DFT results

Lu2Mg7 [R3m, no. 160], hydrogen in an interstitial position (H_i)
functional: r2SCAN
remark: in a cell of 18 atoms
interstitial hydrogen binding energy: 0.86 eV
V(host + one H atom) − V(host): 1.2 Å³

PdSn2 [P4/mbm, no. 127], hydrogen in an interstitial position (H_i)
functional: r2SCAN
interstitial hydrogen binding energy: -0.84 eV
V(host + one H atom) − V(host): 9.1 Å³
total magnetic moment of the cell with one extra H atom relative to the pristine cell: 0.00 μ_B

ordered Ta0.5Nb0.5C [I4_1/amd, no. 141], hydrogen in an interstitial position (H_i)
functional: r2SCAN
interstitial hydrogen binding energy: -1.89 eV
V(host + one H atom) − V(host): 3.6 Å³
total magnetic moment of the cell with one extra H atom relative to the pristine cell: 0.00 μ_B

Hf2SiAs3 [P-4m2, no. 115], hydrogen in an interstitial position (H_i)
functional: r2SCAN
interstitial hydrogen binding energy: -0.59 eV
V(host + one H atom) − V(host): 4.5 Å³
total magnetic moment of the cell with one extra H atom relative to the pristine cell: 0.00 μ_B

Fe6GaGe [Fm-3m, no. 225], hydrogen in an interstitial position (H_i)
functional: r2SCAN
interstitial hydrogen binding energy: 0.01 eV
V(host + one H atom) − V(host): 1.6 Å³
total magnetic moment of the cell with one extra H atom relative to the pristine cell: 0.43 μ_B
total moment difference M_tot(host) − M_tot(host + one H atom): -0.43 μ_B

HoB4 [P4/mbm], interstitial H
functional: r2SCAN
remark: 4f moments left out
interstitial hydrogen binding energy: -0.49 eV
V(host + one H atom) − V(host): 1.8 Å³
total magnetic moment of the cell with one extra H atom relative to the pristine cell: 0.00 μ_B

Ta5N6 [P6_3/mcm, no. 193], hydrogen in an interstitial position (H_i)
functional: r2SCAN
interstitial hydrogen binding energy: -0.60 eV
V(host + one H atom) − V(host): 2.5 Å³
total magnetic moment of the cell with one extra H atom relative to the pristine cell: 0.00 μ_B

strontium tetraborate [C2, no. 5], hydrogen in an interstitial position (H_i)
functional: r2SCAN
interstitial hydrogen binding energy: -3.35 eV
V(host + one H atom) − V(host): 5.4 Å³
total magnetic moment of the cell with one extra H atom relative to the pristine cell: 1 μ_B

Ti2TaCN2 [I4/mmm, no. 139], hydrogen in an interstitial position (H_i)
functional: r2SCAN
interstitial hydrogen binding energy: -2.27 eV
V(host + one H atom) − V(host): 3.9 Å³
total magnetic moment of the cell with one extra H atom relative to the pristine cell: 0.00 μ_B

CaLa2Pd2 [R-3, no. 148], hydrogen in an interstitial position (H_i)
functional: r2SCAN
interstitial hydrogen binding energy: 0.87 eV
V(host + one H atom) − V(host): -3.2 Å³
total magnetic moment of the cell with one extra H atom relative to the pristine cell: 0.00 μ_B

LiSb2Te2 [Cm, no. 8], hydrogen in an interstitial position (H_i)
functional: r2SCAN+rVV10
remark: may include the filling of a band
interstitial hydrogen binding energy: -0.70 eV

HfPdAuIn [F-43m, no. 216], hydrogen in an interstitial position (H_i)
functional: r2SCAN
interstitial hydrogen binding energy: -0.66 eV
V(host + one H atom) − V(host): 3.6 Å³
total magnetic moment of the cell with one extra H atom relative to the pristine cell: 0.00 μ_B